{"formula": "Ba6Au3Zn", "sg": "P2_1/m", "xc": "r²SCAN", "nearest neighbours (Au–Au) [Å]": 2.98, "nearest neighbours (Ba–Au) [Å]": 3.24, "nearest neighbours (Au–Zn) [Å]": 3.26}
{"formula": "Ba2AcAg5Se6", "sg": "C2/m", "xc": "r²SCAN+rVV10", "nearest neighbours (Ag–Se) [Å]": 2.53, "nearest neighbours (Ac–Se) [Å]": 3.07, "nearest neighbours (Ba–Se) [Å]": 3.31}
{"formula": "YMg2Zn", "sg": "F-43m", "xc": "r²SCAN", "nearest neighbours (Mg–Mg) [Å]": 3.04, "nearest neighbours (Y–Mg) [Å]": 3.04, "nearest neighbours (Y–Zn) [Å]": 3.04}
{"formula": "Sm2Ni2In", "sg": "Cmmm", "xc": "r²SCAN", "nearest neighbours (Ni–Ni) [Å]": 2.41, "nearest neighbours (Sm–Ni) [Å]": 2.87, "nearest neighbours (Ni–In) [Å]": 2.89}